1. TaPd$_7$ in C2/m, no. 12: WC (remark: doubtful: it includes the strain energy of another functional's geometry) formation energy -0.32 eV/atom
2. Y3GeN in Pm-3m: hybrid DFT (HSE06) (remark: doubtful: it includes the strain energy of another functional's geometry) formation energy -1.10 eV/atom
3. Pb3GeO in Pm-3m: LAK formation energy -0.21 eV/atom
4. UNi$_2$Ge$_2$ in I4/mmm, no. 139: hybrid DFT (HSE06) formation energy -0.69 eV/atom
5. NbIr$_2$Al$_5$ in I4/mmm, no. 139: RPA@r²SCAN formation energy -0.68 eV/atom
6. CaFePtSi$_2$ in I$\bar{4}$m2, no. 119: OFR2 (remark: doubtful: it includes the strain energy of another functional's geometry) formation energy -0.71 eV/atom
7. Rb$_2$Si$_3$Te$_5$ in C2/m, no. 12: r²SCAN+SOC (remark: doubtful: it includes the strain energy of another functional's geometry) formation energy -0.33 eV/atom
8. Ti$_5$Cu$_3$Al$_2$ in P3m1, no. 156: DFT-PBEsol formation energy -0.05 eV/atom
9. AuNi2InSb in P3m1: hybrid DFT (HSE06) formation energy -0.23 eV/atom
10. Ir$_3$CuZn$_4$ in Cmcm, no. 63: PET-OMat-S (machine-learned potential) formation energy -0.17 eV/atom
11. PdTaNbTe$_6$ in Cm, no. 8: r²SCAN+rVV10 formation energy -0.43 eV/atom
12. LaAuGa$_6$ in P4/mmm, no. 123: DFT (r2SCAN) formation energy -0.48 eV/atom
13. Ti$_3$MoCo$_3$Al in P$\bar{6}$m2, no. 187: PET-OMat-S (machine-learned potential) formation energy -0.04 eV/atom
14. CoNi$_3$Au$_2$Sn$_8$ in Pm, no. 6: hybrid DFT (HSE06) (remark: doubtful: it includes the strain energy of another functional's geometry) formation energy -0.17 eV/atom
15. Au$_3$Mg$_4$ in I4/mmm, no. 139: DFT-PBEsol formation energy -0.45 eV/atom
16. InSbS2 in R3m: SCAN (remark: doubtful: it includes the strain energy of another functional's geometry) formation energy -0.29 eV/atom